Simulation summary

Within DFT-r2SCAN, an In atom (bonded to 5 O; 3.86 Å from the defect) at interstitial H (charge -1; as a hydroxyl; nearest metals Ga at 2.3 Å, Zn at 2.4 Å, In at 2.6 Å, Zn at 2.9 Å and In at 3.0 Å) in amorphous InGaZnO4 of low density (4.75 g/cm³) (remark: such values missed their lab check, which had only other elements; a learned potential made the glass; metals trap two of the electrons, and in HSE06 such forms are almost never as stable as charge +1; the sign means little, as η is near 1) is found to have a ¹¹⁵In nuclear quadrupole coupling constant (C_Q) of 195 MHz and an asymmetry parameter η of the electric field gradient tensor of 0.99.

Within HSE06 on r2SCAN geometries, an In atom (with a share of the trapped electrons; neighbours O at 2.12, 2.13 and 2.28 Å; nearest metal Zn at 2.59 Å; 2.67 Å from the defect) at interstitial H (charge -1; as a hydroxyl; nearest metals In at 2.6 Å, Zn at 2.6 Å, In at 2.7 Å, Zn at 2.7 Å and In at 2.8 Å) in amorphous In-Ga-Zn-O (In:Ga:Zn = 5:1:6) (remark: such values missed their lab check, which had only other elements; a learned potential made the glass; the structure isn't a minimum in HSE06; it may ionize in a larger cell; metals trap two of the electrons, and in HSE06 such forms are almost never as stable as charge +1) is found to have a ¹¹⁵In nuclear quadrupole coupling constant (C_Q) of -349 MHz and an asymmetry parameter η of the electric field gradient tensor of 0.77.

Within HSE06 on r2SCAN geometries, an In atom (bonded to 5 O; 2.87 Å from the defect) at an O vacancy (charge +2; the missing O was bonded to 3 In and 1 Zn; nearest metals Zn at 1.9 Å, In at 1.9 Å, In at 2.6 Å, In at 2.9 Å and In at 3.0 Å) in amorphous In-Ga-Zn-O (In:Ga:Zn = 3:1:2) (remark: such values missed their lab check, which had only other elements; a learned potential made the glass) is found to have a ¹¹⁵In nuclear quadrupole coupling constant (C_Q) of -164 MHz.

Within LAK on r2SCAN geometries, an In atom (bonded to 5 O at 2.11 to 2.18 Å) in amorphous In-Ga-Zn oxide (In:Ga:Zn = 2:1:1) (defect-free, quenched sample 4) (remark: such values missed their lab check, which had only other elements; a learned potential made the glass) is found to have a ¹¹⁵In nuclear quadrupole coupling constant (C_Q) of 266 MHz.